1. cubic RuAl(110)/cubic Laves phase PrMg₂(100) interface, lattice match 2: r2SCAN+rVV10 work of separation W_sep 2.81 J/m2, shortest distance across the interface 2.46 Å, contact potential difference Φ(film) − Φ(substrate) 1.72 eV
2. bilayer TaSe₂: r2SCAN+rVV10 (remark: this method failed a lab check: work of separation) ideal work of separation 0.358 J/m2
3. rhombohedral CrGeTe₃(0001)/cubic Si(111) interface: r2SCAN+rVV10 shortest distance across the interface 3.26 Å
4. fcc Cu(111)/rhombohedral Ti₂O₃(0001) interface: r2SCAN+rVV10 work of separation W_sep 2.09 J/m2, shortest distance across the interface 2.57 Å, contact potential difference Φ(film) − Φ(substrate) 1.39 eV
5. tetragonal Rb₂HgO₂(110)/cubic Si(110) heterointerface, lattice match 4: r2SCAN+rVV10 with HSE06 band edges valence-band offset (film minus the substrate) -2.28 eV, conduction-band offset (film minus the substrate) 0.00174 eV
6. orthorhombic SrGd₂O₄(001)/cubic Si(111) heterointerface: r2SCAN+rVV10 with HSE06 band edges (remark: 4f levels left out) valence-band offset (film minus the substrate) -3.53 eV, conduction-band offset (film minus the substrate) 0.438 eV
7. α-Al(110)/orthorhombic LaYO₃(001) interface, lattice match 3: r2SCAN+rVV10 shortest distance across the interface 1.78 Å, interfacial dipole 2.04 eV
8. trigonal NiGeTeO₆(0001) surface (P312, trigonal): r2SCAN+U (remark: may be polar) surface energy per unit area 2.1 J/m2
9. hexagonal Mg(10-10)/tetragonal Ga₂Te₅(101) interface, lattice match 4: r2SCAN+rVV10 (remark: this method failed a lab check: work of separation) work of separation W_sep 1.16 J/m2
10. orthorhombic Sr₂PdO₃(001)/orthorhombic La₂TiO₅(001) interface: r2SCAN+rVV10 work of separation W_sep 1.65 J/m2, shortest distance across the interface 1.99 Å, interfacial dipole -0.774 eV
11. cubic YPd₃(100)/zircon-type ZrSiO₄(110) interface: r2SCAN+rVV10 shortest distance across the interface 2.18 Å, interfacial dipole -0.511 eV
12. face-centered cubic Pb(110)/wurtz-stannite AgCd₂GaS₄(100) stack: r2SCAN+rVV10 with HSE06 band edges (remark: this method failed a lab check: a barrier's change between two metals on one substrate) ΦBn 0.650 eV, ΦBp 1.58 eV
13. hexagonal Al₅C₃N(0001)/cubic AlSb(111)A heterointerface, lattice match 2: r2SCAN+rVV10 with HSE06 band edges valence-band offset (film minus the substrate) -1.41 eV, conduction-band offset (film minus the substrate) -0.660 eV
14. cubic BaO(100)/cubic Sc₂O₃(110) heterointerface: r2SCAN+rVV10 with HSE06 band edges valence-band offset (film minus the substrate) 0.639 eV, conduction-band offset (film minus the substrate) -1.82 eV
15. Fm-3m Ca(110) on Pnma YScO3(001), fit 2: r2SCAN+rVV10 (remark: this method failed a lab check: work of separation) work of separation W_sep 1.39 J/m2
16. anosovite-type Ta₃N₅(110)/monoclinic ScAl₃N₄(010) [wurtzite (11-20)] heterointerface: r2SCAN+rVV10 with HSE06 band edges valence-band offset (film minus the substrate) 1.07 eV, conduction-band offset (film minus the substrate) -1.74 eV
17. In on Si(111): DFT-r2SCAN interfacial energy 0.419 J/m2
18. LaOBr/In2Se3-down vdW heterojunction: HSE06 with r2SCAN's spin-orbit shift theoretical bandgap of the bottom layer 1.50 eV, theoretical bandgap of the top layer 5.54 eV
19. B3 BeTe(100)/sulvanite-type Cu₃VSe₄(100) heterointerface, lattice match 2: r2SCAN+rVV10 with HSE06 band edges valence-band offset (film minus the substrate) 1.26 eV, conduction-band offset (film minus the substrate) 1.94 eV
20. cubic Nb₃Ge(111)/trigonal HfSe₂(0001) stack: r2SCAN+rVV10 with HSE06 band edges (remark: this method failed a lab check: a barrier's change between two metals on one substrate) ΦBn 0.179 eV, ΦBp 0.820 eV
21. Pt(111) on Nb2O5(110) (B-type pentoxide structure): r2SCAN+rVV10 interface distance d_int 2.10 Å
22. tetragonal BaAu₂O₄(112)/cubic CdTe(110) heterointerface: r2SCAN+rVV10 with HSE06 band edges valence-band offset (film minus the substrate) -1.74 eV, conduction-band offset (film minus the substrate) -0.0241 eV
23. Ti2GeC MAX phase (P63/mmc): DFT-r2SCAN heat of formation -0.9 eV per atom
24. P63/m Nb3Te4(10-10) on F-43m CdTe(110): r2SCAN+rVV10 with HSE06 band edges (remark: this method failed a lab check: a barrier's change between two metals on one substrate) ΦBn 0.237 eV, ΦBp 1.05 eV